Relaxed structures from a DFT study of a free-standing (110) film of 6 cation layers cut from rutile (P42/mnm) SnO2; 2×1 cell, bare, doped with 2 Ga for Sn and 1 O vacancy per 43 Å² cell

They can include metastable forms, forms that only their symmetry keeps from distorting, and reference structures, such as a clean host or a free molecule. Many lattices were held, and may come from another functional. Learned potentials proposed many of the starting structures, and made any amorphous part.

A film (2 Ga, 47 O and 22 Sn atoms), relaxed in r2SCAN+rVV10:
71
Lattice="6.4011 0 0 0 6.7145 0 0 0 33.5" pbc="T T F"
O 0.033 3.35 7.02
O 3.234 3.35 7.02
Sn 1.634 3.355 8.186
Sn 4.834 3.355 8.186
O 1.633 1.245 8.265
O 4.834 1.245 8.264
O 1.633 5.466 8.258
O 4.834 5.466 8.258
Sn 0.033 6.713 8.529
Sn 3.234 6.713 8.529
O 0.033 3.359 9.64
O 3.234 3.359 9.64
O 0.033 6.713 10.515
O 3.234 6.713 10.515
O 1.633 2.04 11.747
O 4.834 2.04 11.748
Sn 0.033 3.358 11.67
Sn 3.233 3.358 11.67
O 1.633 4.675 11.748
O 4.834 4.675 11.749
Sn 1.633 0 11.847
Sn 4.834 0 11.847
O 0.033 0 13.115
O 3.233 0 13.115
O 0.033 3.357 13.757
O 3.233 3.357 13.757
O 1.633 1.301 15.129
O 4.833 1.301 15.128
Sn 1.633 3.356 15.06
Sn 4.833 3.356 15.059
O 1.633 5.411 15.129
O 4.833 5.411 15.127
Sn 0.032 6.713 15.169
Sn 3.233 6.713 15.169
O 0.032 3.355 16.377
O 3.233 3.355 16.377
O 0.03 6.711 17.209
O 3.234 6.711 17.209
Sn 0.032 3.352 18.426
Sn 3.232 3.352 18.426
O 1.632 2.048 18.46
O 4.833 2.049 18.46
O 1.632 4.655 18.456
O 4.833 4.656 18.461
Sn 1.632 6.708 18.514
Sn 4.833 6.71 18.521
O 0.035 6.704 19.816
O 3.228 6.705 19.816
O 0.034 3.352 20.486
O 3.229 3.352 20.486
O 4.832 1.31 21.798
Sn 1.631 3.346 21.77
Sn 4.832 3.351 21.773
O 4.831 5.394 21.835
O 1.631 1.301 21.856
O 1.631 5.395 21.853
Sn 0.027 6.71 21.884
Sn 3.235 6.71 21.884
O 0.022 3.343 23.098
O 3.239 3.343 23.098
O 3.284 0.012 23.919
O 6.377 0.012 23.919
Ga 0.226 3.634 24.909
Ga 3.031 3.633 24.909
O 1.629 4.834 25.221
Sn 1.629 0.23 25.345
O 1.629 2.336 25.257
O 4.83 4.24 25.339
Sn 4.83 6.425 25.338
O 3.291 0.175 26.48
O 6.368 0.176 26.48

A film (2 Ga, 47 O and 22 Sn atoms), relaxed in r2SCAN+rVV10:
71
Lattice="6.4011 0 0 0 6.7145 0 0 0 33.4" pbc="T T F"
O 3.194 3.343 7.024
O 6.394 3.343 7.024
Sn 1.593 3.347 8.191
Sn 4.794 3.347 8.191
O 1.593 1.236 8.257
O 4.794 1.236 8.256
O 1.593 5.458 8.255
O 4.794 5.458 8.255
Sn 3.194 6.705 8.523
Sn 6.394 6.705 8.523
O 3.194 3.35 9.645
O 6.394 3.35 9.645
O 3.194 6.71 10.51
O 6.394 6.71 10.51
Sn 3.194 3.354 11.676
Sn 6.394 3.354 11.676
O 1.593 4.671 11.748
O 4.794 4.671 11.748
O 1.593 2.036 11.751
O 4.794 2.036 11.751
Sn 1.594 6.711 11.841
Sn 4.793 6.711 11.841
O 3.193 6.711 13.111
O 6.394 6.711 13.107
O 3.193 3.358 13.764
O 6.394 3.358 13.764
O 1.593 1.303 15.126
O 4.794 1.303 15.124
Sn 1.593 3.358 15.07
Sn 4.794 3.359 15.069
O 1.593 5.414 15.129
O 4.794 5.414 15.128
Sn 3.194 0.001 15.166
Sn 6.394 0.001 15.157
O 3.194 3.358 16.389
O 6.393 3.358 16.389
O 3.195 0.004 17.204
O 6.392 0.004 17.196
Sn 3.193 3.36 18.445
Sn 6.394 3.36 18.443
Sn 1.581 0.003 18.5
Sn 4.805 0.003 18.507
O 1.594 2.056 18.464
O 4.792 2.056 18.468
O 1.594 4.665 18.462
O 4.792 4.665 18.466
O 3.189 0.003 19.782
O 6.398 0.003 19.822
O 3.19 3.362 20.514
O 6.397 3.362 20.496
Sn 3.196 0.004 21.797
O 4.809 1.309 21.83
Sn 1.582 3.361 21.811
Sn 4.805 3.361 21.807
O 4.809 5.414 21.831
Sn 6.387 0.004 21.931
O 1.577 1.304 21.866
O 1.577 5.419 21.867
O 3.193 3.361 23.111
O 6.395 3.362 23.105
O 3.234 0.006 23.784
O 6.354 0.005 24.112
Ga 6.359 3.362 24.989
Sn 1.736 0.006 25.137
Ga 4.647 0.005 25.087
Sn 3.234 3.362 25.133
O 1.534 2.105 25.317
O 4.861 2.071 25.293
O 1.535 4.621 25.318
O 4.86 4.655 25.291
O 3.271 0.008 26.376

A film (2 Ga, 47 O and 22 Sn atoms), relaxed in r2SCAN+rVV10:
71
Lattice="6.4011 0 0 0 6.7145 0 0 0 33.4" pbc="T T F"
O 0.005 3.374 7.014
O 3.205 3.374 7.014
O 1.605 1.264 8.246
O 4.805 1.264 8.246
Sn 1.605 3.375 8.181
Sn 4.805 3.375 8.181
O 1.605 5.486 8.248
O 4.805 5.486 8.247
Sn 0.005 0.018 8.514
Sn 3.205 0.018 8.514
O 0.004 3.376 9.634
O 3.205 3.376 9.635
O 0.004 0.023 10.5
O 3.205 0.023 10.5
O 1.604 2.062 11.741
O 4.805 2.062 11.741
Sn 0.004 3.379 11.664
Sn 3.204 3.379 11.665
O 1.604 4.697 11.737
O 4.805 4.697 11.737
Sn 1.605 0.022 11.831
Sn 4.804 0.022 11.832
O 0.004 0.022 13.097
O 3.204 0.022 13.101
O 0.004 3.384 13.751
O 3.204 3.384 13.752
Sn 0.003 0.027 15.146
O 1.604 1.329 15.114
O 4.805 1.33 15.113
Sn 1.603 3.384 15.056
Sn 4.805 3.384 15.056
O 1.604 5.44 15.118
O 4.805 5.439 15.116
Sn 3.204 0.027 15.155
O 0.003 3.385 16.377
O 3.205 3.385 16.371
O 0.002 0.031 17.184
O 3.206 0.032 17.193
O 1.606 2.084 18.449
Sn 0.004 3.389 18.433
Sn 3.204 3.389 18.42
O 1.606 4.694 18.447
Sn 1.593 0.032 18.489
Sn 4.816 0.032 18.496
O 4.803 2.084 18.453
O 4.803 4.694 18.45
O 0.008 0.032 19.81
O 3.201 0.032 19.773
O 0.007 3.393 20.486
O 3.202 3.392 20.486
Sn 3.208 0.035 21.79
O 4.823 1.34 21.818
Sn 1.612 3.393 21.789
Sn 4.798 3.392 21.788
O 4.823 5.445 21.819
Sn 6.4 0.035 21.918
O 1.586 1.336 21.853
O 1.586 5.449 21.855
O 0.006 3.393 23.065
O 3.203 3.393 23.109
O 3.249 0.037 23.771
O 6.371 0.037 24.122
Ga 3.253 3.396 25.013
Sn 1.773 0.038 25.137
Ga 4.646 0.037 25.082
Sn 6.373 3.394 25.065
O 1.613 2.135 25.31
O 4.787 2.102 25.274
O 1.613 4.654 25.31
O 4.788 4.688 25.272
O 3.293 0.038 26.386

A film (2 Ga, 47 O and 22 Sn atoms), relaxed in r2SCAN+rVV10:
71
Lattice="6.4011 0 0 0 6.7145 0 0 0 33.4" pbc="T T F"
O 3.175 3.308 7.012
O 6.376 3.308 7.012
Sn 1.575 3.308 8.178
Sn 4.776 3.308 8.178
O 1.575 1.198 8.254
O 4.776 1.198 8.253
O 1.575 5.419 8.259
O 4.776 5.419 8.257
Sn 3.176 6.666 8.526
Sn 6.376 6.666 8.527
O 3.176 3.306 9.632
O 6.375 3.306 9.632
O 3.177 6.67 10.513
O 6.375 6.67 10.514
O 1.576 1.994 11.743
O 4.776 1.995 11.749
Sn 3.175 3.312 11.66
Sn 6.377 3.312 11.66
O 1.576 4.629 11.735
O 4.776 4.628 11.741
Sn 1.577 6.669 11.845
Sn 4.775 6.669 11.849
O 3.174 6.664 13.118
O 6.379 6.664 13.114
O 3.171 3.319 13.746
O 6.383 3.319 13.746
Sn 4.777 3.314 15.036
O 1.577 1.259 15.13
O 4.777 1.26 15.107
Sn 1.577 3.316 15.056
O 1.576 5.371 15.142
O 4.777 5.369 15.129
Sn 3.179 6.674 15.182
Sn 6.375 6.674 15.168
O 3.189 3.304 16.359
O 6.366 3.303 16.36
O 3.196 6.697 17.228
O 6.358 6.698 17.209
O 1.577 4.647 18.346
O 1.58 2.017 18.427
Sn 3.168 3.334 18.4
Sn 6.389 3.33 18.402
O 4.776 2.023 18.51
O 4.779 4.628 18.472
Sn 1.559 6.687 18.505
Sn 4.795 6.679 18.552
O 3.144 6.642 19.828
O 0.006 6.671 19.869
O 0.083 3.417 20.431
O 3.085 3.399 20.441
Ga 1.569 3.051 21.619
Sn 4.796 3.548 21.615
O 4.822 5.56 21.729
Sn 3.3 0.198 21.828
Ga 6.256 0.226 21.84
O 1.535 1.164 21.758
O 4.822 1.494 21.781
O 0.102 3.51 22.869
O 3.069 3.496 22.868
O 0.001 6.647 23.726
O 3.133 6.587 23.769
Sn 3.162 3.395 24.846
Sn 6.392 3.376 24.837
O 4.771 2.115 24.972
O 1.583 2.109 25.055
Sn 1.557 0.01 25.226
Sn 4.794 0.007 25.2
O 4.784 4.606 25.187
O 1.569 4.608 25.294
O 3.188 0.084 26.352
O 6.365 0.095 26.388

A film (2 Ga, 47 O and 22 Sn atoms), relaxed in r2SCAN+rVV10:
71
Lattice="6.4011 0 0 0 6.7145 0 0 0 33.4" pbc="T T F"
O 0.049 3.314 7.011
O 3.248 3.314 7.011
O 1.648 1.193 8.214
O 4.849 1.194 8.211
Sn 1.648 3.305 8.179
Sn 4.849 3.305 8.178
O 1.648 5.416 8.244
O 4.849 5.415 8.241
Sn 0.048 6.665 8.488
Sn 3.249 6.665 8.488
O 0.047 3.293 9.633
O 3.25 3.293 9.633
O 0.046 6.686 10.475
O 3.252 6.686 10.475
O 1.649 1.998 11.748
Sn 0.049 3.318 11.668
Sn 3.249 3.318 11.668
O 1.649 4.635 11.705
O 4.849 4.636 11.717
O 4.849 2 11.752
Sn 1.649 6.673 11.797
Sn 4.849 6.675 11.807
O 0.054 6.652 13.07
O 3.244 6.652 13.07
O 0.056 3.355 13.756
O 3.242 3.355 13.756
O 4.85 1.283 15.017
O 1.649 1.268 15.094
Sn 1.649 3.328 15.081
Sn 4.85 3.335 15.066
O 4.849 5.391 15.132
Sn 0.043 6.698 15.111
Sn 3.255 6.698 15.111
O 1.649 5.395 15.16
O 0.037 3.293 16.385
O 3.261 3.292 16.385
O 3.33 0.076 17.156
O 6.369 0.076 17.156
O 1.649 2.172 18.314
Ga 0.236 3.524 18.272
Ga 3.062 3.524 18.272
O 4.85 4.331 18.324
O 1.649 4.803 18.339
Sn 1.649 0.159 18.414
Sn 4.85 6.312 18.435
O 3.307 0.047 19.679
O 6.392 0.048 19.679
O 0.029 3.24 20.183
O 3.269 3.24 20.183
Sn 1.649 3.287 21.437
Sn 4.85 3.29 21.468
O 1.649 5.34 21.565
O 4.85 5.338 21.572
O 1.649 1.247 21.657
O 4.85 1.26 21.738
Sn 0.046 6.651 21.761
Sn 3.253 6.651 21.761
O 0.06 3.335 22.802
O 3.239 3.335 22.802
O 0.054 6.576 23.773
O 3.245 6.575 23.773
Sn 0.051 3.278 24.788
Sn 3.248 3.279 24.788
O 1.65 2.018 25.028
O 4.85 2.021 25.027
O 1.649 4.512 25.148
O 4.85 4.515 25.13
Sn 1.649 6.628 25.228
Sn 4.85 6.63 25.222
O 0.047 6.67 26.389
O 3.252 6.67 26.389

A film (2 Ga, 47 O and 22 Sn atoms), relaxed in r2SCAN+rVV10:
71
Lattice="6.4011 0 0 0 6.7145 0 0 0 33.4" pbc="T T F"
O 0.045 3.33 7.02
O 3.236 3.333 7.021
O 1.64 1.189 8.237
O 4.842 1.187 8.21
Sn 1.641 3.303 8.194
Sn 4.841 3.301 8.18
O 1.64 5.412 8.321
O 4.843 5.409 8.305
Sn 3.244 6.664 8.528
Sn 0.038 6.666 8.55
O 0.027 3.265 9.638
O 3.254 3.264 9.639
O 0.021 0.005 10.537
O 3.262 0.005 10.517
O 1.64 4.665 11.619
Sn 0.049 3.333 11.664
Sn 3.231 3.331 11.666
O 4.841 4.646 11.743
O 1.639 2.004 11.752
O 4.842 2.01 11.83
Sn 1.661 6.688 11.83
Sn 4.823 6.68 11.878
O 0.075 6.622 13.121
O 3.211 6.65 13.169
O 0.129 3.424 13.727
O 3.14 3.454 13.718
Ga 1.653 3.096 14.938
Sn 4.823 3.58 14.94
O 1.685 1.174 15.034
O 4.784 1.516 15.03
Ga 3.366 0.26 15.092
Sn 6.313 0.259 15.088
O 4.808 5.608 15.056
O 0.138 3.472 16.177
O 3.127 3.502 16.181
O 3.218 0.003 16.996
O 0.07 6.693 17.047
O 4.843 2.086 18.189
Sn 0.05 3.403 18.208
Sn 3.23 3.399 18.201
Sn 4.825 0.028 18.335
O 1.638 2.084 18.267
O 4.84 4.692 18.26
Sn 1.66 0.039 18.371
O 1.641 4.708 18.361
O 0.026 0.056 19.637
O 3.257 0.056 19.652
O 0.029 3.361 20.269
O 3.252 3.36 20.266
Sn 1.641 3.383 21.524
Sn 4.841 3.381 21.545
O 1.642 5.425 21.622
O 4.84 5.422 21.636
Sn 0.039 0.026 21.726
Sn 3.242 0.026 21.739
O 1.641 1.342 21.653
O 4.841 1.343 21.675
O 0.047 3.396 22.871
O 3.235 3.396 22.871
O 0.043 0.006 23.757
O 3.238 0.007 23.762
Sn 0.041 3.382 24.857
Sn 3.24 3.382 24.859
O 1.64 2.133 25.12
O 4.841 2.133 25.11
O 4.841 4.626 25.146
Sn 1.64 0.023 25.216
Sn 4.842 0.023 25.212
O 1.64 4.626 25.153
O 0.039 0.038 26.38
O 3.242 0.038 26.379
